crystal, space group, method, total magnetic moment per atom [μ_B/atom]
orthorhombic Sr2ZnP2, Pmmn, r²SCAN, 0.0
orthorhombic Ag2TiOF4, Pnma, r2SCAN+rVV10, 0.0
cubic RhPtP, F-43m, PBEsol, 0.0
hexagonal RbBC7, P-6m2, r²SCAN, 0.0
monoclinic HfS3 (hafnium trisulfide), P21/m, r2SCAN+D3, 0.0
anti-K2NiF4-type Ca4Bi2O, -, r²SCAN, 0.0
orthorhombic CaPb2PdO6, Cmmm, r²SCAN, 0.0
tetragonal PaAu2Al2, I4/mmm, PBEsol, 0.0